r2SCAN gives tetragonal AuGaMn$_2$ in I4/mmm a maximum local magnetic moment of 4.05 μB, a saturation magnetization of 0.00 T, an unsigned degree of spin polarisation at E$_F$ of 0.00 % and an energy gain of the FM state over the most stable alternative spin configuration of -5 meV per magnetic atom. r2SCAN+rVV10 predicts that orthorhombic Bi$_2$IrO$_7$ in Imma has a maximum local magnetic moment of 0.62 μB, a saturation magnetization of 0.00 T, an unsigned degree of spin polarisation at E$_F$ of 0.00 % and an energy gain of the FM state over the most stable alternative spin configuration of -35 meV per magnetic atom. r2SCAN gives trigonal B$_4$CrMo in P3m1 (remark: the magnetic order is undecided) a maximum local magnetic moment of 2.17 μB, a saturation magnetization of 0.00 T, an unsigned degree of spin polarisation at E$_F$ of 0.00 % and an energy gain of the FM state over the most stable alternative spin configuration of -3 meV per magnetic atom. r2SCAN gives MoCrSi in Pnma a maximum local magnetic moment of 2.21 μB, a saturation magnetization of 0.00 T, an unsigned degree of spin polarisation at E$_F$ of 0.00 % and an energy gain of the FM state over the most stable alternative spin configuration of -77 meV per magnetic atom.